When N substituting for O in MgZnO2 in R-3m (under +2.4% of biaxial strain in the (0001) plane ({111} on the underlying cubic axes), 1 in 14) is calculated with SevenNet-l3i5 (machine-learned potential), the energy of substitution is 4.42 eV.